Sn4CGe3 in No. 156, sheared by +3.6% between the [0001] and [1-100] axes / HISS / calculated band gap 0.00 eV
B2 NiGa / rSCAN / calculated band gap 0.00 eV
orthorhombic zinc germanium nitride, +1.5% [100] uniaxial strain / hybrid DFT (HSE06) / calculated band gap 3.23 eV; vs experiment: unstrained ZnGeN2 (Pna21): band gap = 3.4 eV (direct)
m-zirconium dioxide, sheared by +1.5% between the [010] and [100] axes / hybrid DFT (HSE06) / calculated band gap 5.30 eV; vs experiment: unstrained ZrO2 (monoclinic, P21/c): band gap = 5.83 eV (direct)
Hg3ZnTe4 in Amm2 / WC (remark: doubtful: so small a gap may close between the k-points) / calculated band gap 0.03 eV
Ba3SiS4O in No. 160, under 2 GPa pressure / r²SCAN+SOC / calculated band gap 3.24 eV
Au2GaPb2 in No. 36, -2.25% axial strain along [100] at fixed cross-section / hybrid DFT (HSE06) / calculated band gap 0.00 eV
Ti7Te in No. 225, under 3 GPa pressure / hybrid DFT (HSE06) / calculated band gap 0.00 eV